First-principles data

InGa2As3 (P3m1, no. 156), at 1.5 gigapascals | GGA-PBEsol | a: 4.073 Å | cell length c: 10.02 Å | crystallographic density Dx: 5.527 g cm⁻³ | mean nearest-neighbor separation: 2.461 Å | avg. NN distance at the As site (4 neighbors): 2.499 Å
Co2PAs (Pmc21), -1.2% biaxial strain in the (001) plane | GGA-PBEsol | a: 3.295 Å | length of lattice vector b: 5.578 Å | cell length c: 5.186 Å | crystallographic density Dx: 7.795 g cm⁻³ | mean nearest-neighbor separation: 2.225 Å | shortest As nearest-neighbour distance: 2.278 Å
PbCd2S3 (Cc), -1.2% uniaxial strain along [010] | GGA-PBEsol | a: 7.441 Å | length of lattice vector b: 13.43 Å | cell length c: 6.987 Å | crystallographic density Dx: 5.378 g cm⁻³ | mean nearest-neighbor separation: 2.556 Å | shortest Cd nearest-neighbour distance: 2.520 Å
ZrTiVN (P-6m2, no. 187), biaxial ε∥ = -3%, (0001) plane | GGA-PBEsol | a: 2.919 Å | cell length c: 14.51 Å | crystallographic density Dx: 6.329 g cm⁻³ | mean nearest-neighbor separation: 2.294 Å | shortest Zr nearest-neighbour distance: 2.223 Å | maximum distance from Zr to its first-shell neighbors: 2.223 Å
ordered In0.25Ga0.75Se0.625S0.375 (P3m1, no. 156) | r2SCAN+D3(BJ) | a: 3.748 Å | cell length c: 32.21 Å | crystallographic density Dx: 4.827 g cm⁻³ | mean nearest-neighbor separation: 2.456 Å | shortest Ga nearest-neighbour distance: 2.379 Å | maximum distance from Ga to its first-shell neighbors: 2.611 Å
NbWTi2O8 (Imm2, no. 44), +2% axial strain in the [010] direction | GGA-PBE | a: 6.738 Å | length of lattice vector b: 6.922 Å | cell length c: 5.880 Å | crystallographic density Dx: 6.061 g cm⁻³ | mean nearest-neighbor separation: 1.992 Å | shortest Ti nearest-neighbour distance: 1.978 Å
Ba3SrZr2Nb2O12 (I4mm), +0.5% uniaxial strain along [001] | GGA-PBEsol | a: 5.812 Å | cell length c: 16.55 Å | crystallographic density Dx: 6.298 g cm⁻³ | mean nearest-neighbor separation: 2.211 Å | shortest Ba nearest-neighbour distance: 2.891 Å | maximum distance from Ba to its first-shell neighbors: 2.979 Å
PbGe4Se3Te2 (R3m), -1.2% biaxial strain in the (0001) plane | r²SCAN | a: 4.058 Å | cell length c: 55.45 Å | crystallographic density Dx: 6.235 g cm⁻³ | mean nearest-neighbor separation: 2.751 Å | shortest Ge nearest-neighbour distance: 2.663 Å | maximum distance from Ge to its first-shell neighbors: 3.239 Å
ordered AlSe0.5S0.5 (P-6m2, no. 187), biaxial ε∥ = +1.6%, (0001) plane | PBE+D3(BJ) | a: 3.697 Å | cell length c: 15.82 Å | crystallographic density Dx: 2.925 g cm⁻³ | mean nearest-neighbor separation: 2.400 Å | shortest Al nearest-neighbour distance: 2.357 Å | maximum distance from Al to its first-shell neighbors: 2.567 Å
AgNiAsCl (R3m, no. 160), at 20 gigapascals | GGA-PBEsol | a: 2.980 Å | cell length c: 22.50 Å | crystallographic density Dx: 7.975 g cm⁻³ | mean nearest-neighbor separation: 2.317 Å | shortest As nearest-neighbour distance: 2.261 Å | maximum distance from As to its first-shell neighbors: 2.385 Å
PrCr2Sb (I4_1/amd, no. 141) | GGA-PBE | a: 4.814 Å | cell length c: 31.34 Å
TiSiC2 (P3m1, no. 156), -1% axial strain in the [0001] direction | GGA-PBEsol | a: 3.250 Å | cell length c: 5.006 Å | crystallographic density Dx: 3.625 g cm⁻³ | mean nearest-neighbor separation: 1.911 Å | shortest C nearest-neighbour distance: 1.877 Å | maximum distance from C to its first-shell neighbors: 2.107 Å